Computed values

[phonons at Γ and the response to a field (r2SCAN+rVV10)] BaSrC3 in #8, temperature: 300, carriers: electrons, doping: 19: zero-frequency dielectric constant ε(0) given to AMSET = 21.0, effective polar phonon energy = 41 meV